cubic ruthenium mercury carbide (Ru₃HgC) [Pm3̄m], using the Fe₃HgC cell parameters; LDA (VWN); electronic density of states near the Fermi level (within about 0.2 eV): 1.107 states/eV per atom
HfC2 [P6/mmm], on the lattice of HfB2; PBE; electronic density of states near the Fermi level (within about 0.2 eV): 0.304 states/eV per atom; average vF: 8.014 10⁵ m/s; Drude plasma energy ħω_p averaged over directions: 8.212 eV; ωp (basal plane): 8.812 eV; c-axis unscreened plasma energy: 6.858 eV; mean ρ0 × λ over crystal directions: 7.021 10⁻¹⁶ Ω m²
rock-salt InN, under 3 GPa; PBE; electronic density of states near the Fermi level (within about 0.2 eV): 0.017 states/eV per atom
bcc Nb; r2SCAN; electronic density of states near the Fermi level (within about 0.2 eV): 1.441 states/eV per atom; average vF: 5.879 10⁵ m/s
orthorhombic hafnium zirconium nitride (HfZr₂N₃) [Immm], +2% (100) biaxial strain, out-of-plane dimension fixed; PBEsol; electronic density of states near the Fermi level (within about 0.2 eV): 0.332 states/eV per atom; energy relative to the unstrained structure: 18.17 meV atom⁻¹; mean in-plane stress σ∥ (positive = tensile): 11.80 GPa
rhombohedral ZrWSiN [R3m]; LDA; electronic density of states near the Fermi level (within about 0.2 eV): 0.619 states/eV per atom; average vF: 3.521 10⁵ m/s
SnGe [F-43m], at 4 GPa; vdW-DF-C09 (remark: doubtful); electronic density of states near the Fermi level (within about 0.2 eV): 0.019 states/eV per atom
AgPd2FeO4 [C2/m], -3% biaxial strain in the (001) plane, other dimensions held; PBE; electronic density of states near the Fermi level (within about 0.2 eV): 0.580 states/eV per atom; near-EF spin polarization: -18.43 %; maximum site-projected spin moment: 1.649 Bohr magnetons
hcp La; r2SCAN; electronic density of states near the Fermi level (within about 0.2 eV): 1.811 states/eV per atom
orthorhombic titanium silicide (TiSi) [Cmmm], [100] axis strained by +2%, remaining dimensions unchanged; PBEsol; electronic density of states near the Fermi level (within about 0.2 eV): 0.545 states/eV per atom; energy relative to the unstrained structure: 3.382 meV atom⁻¹; uniaxial stress σ (positive in tension): 4.030 GPa
L1₂-ordered AgPt₃, under uniaxial strain of -1.5% in the [001] direction; PBE; electronic density of states near the Fermi level (within about 0.2 eV): 0.965 states/eV per atom; average vF: 4.027 10⁵ m/s; energy relative to the unstrained structure: 1.216 meV atom⁻¹; uniaxial stress σ (positive in tension): -1.600 GPa
tetragonal MnFePt₆ intermetallic [P4/mmm]; LDA; electronic density of states near the Fermi level (within about 0.2 eV): 0.914 states/eV per atom; near-EF spin polarization: -1.84 %; maximum site-projected spin moment: 3.739 Bohr magnetons
hexagonal CdZn intermetallic [P6̄m2]; LDA; electronic density of states near the Fermi level (within about 0.2 eV): 0.235 states/eV per atom; average vF: 12.92 10⁵ m/s; Hill-averaged shear modulus GH: 14.81 GPa; aggregate Young's modulus Y (VRH): 41.13 GPa; c11: 125.7 GPa; c12: 75.13 GPa
ScP [P63/mmc]; PBE (remark: doubtful); electronic density of states near the Fermi level (within about 0.2 eV): 0.070 states/eV per atom
monoclinic titanium platinum palladium silicide (TiPt₂PdSi₄) [Pm], -4.5% (001) biaxial strain, out-of-plane dimension fixed; LDA; electronic density of states near the Fermi level (within about 0.2 eV): 0.546 states/eV per atom; energy relative to the unstrained structure: 83.80 meV atom⁻¹; mean in-plane stress σ∥ (positive = tensile): -22.58 GPa
tetragonal barium tantalum zirconium oxide (Ba₂TaZrO₆) [P4/mmm]; PBEsol; electronic density of states near the Fermi level (within about 0.2 eV): 0.186 states/eV per atom
trigonal MgAl₂ intermetallic [P3̄m1]; LDA; electronic density of states near the Fermi level (within about 0.2 eV): 0.359 states/eV per atom; average vF: 11.64 10⁵ m/s
ZnCNi3 [Pm-3m], +3% biaxial strain in the (001) plane, other dimensions held; PBE; electronic density of states near the Fermi level (within about 0.2 eV): 0.853 states/eV per atom; energy relative to the unstrained structure: 23.68 meV atom⁻¹
A15 Ti₃Ir, under uniaxial strain of -2.4% in the [111] direction; PBE; electronic density of states near the Fermi level (within about 0.2 eV): 1.296 states/eV per atom; energy relative to the unstrained structure: -0.418 meV atom⁻¹; uniaxial stress σ (positive in tension): -0.905 GPa
orthorhombic InYSb₂N₄ [Pmm2]; PW91; electronic density of states near the Fermi level (within about 0.2 eV): 0.157 states/eV per atom
W2MoCrN4 [P-3m1], +0.75% uniaxial strain along [11-20]; PBEsol (remark: doubtful); electronic density of states near the Fermi level (within about 0.2 eV): 0.459 states/eV per atom; energy relative to the unstrained structure: 0.874 meV atom⁻¹; uniaxial stress σ (positive in tension): 4.297 GPa
tetragonal FePdPt₂ intermetallic [P4/mmm], using the FePdNi₂ cell parameters; LDA; electronic density of states near the Fermi level (within about 0.2 eV): 1.188 states/eV per atom; near-EF spin polarization: -38.12 %; maximum site-projected spin moment: 2.589 Bohr magnetons
rhombohedral AuAlPBr [R3m]; r2SCAN; electronic density of states near the Fermi level (within about 0.2 eV): 0.231 states/eV per atom; average vF: 4.303 10⁵ m/s
D019 MoRh3 [P63/mmc]; PBE (remark: doubtful); electronic density of states near the Fermi level (within about 0.2 eV): 0.848 states/eV per atom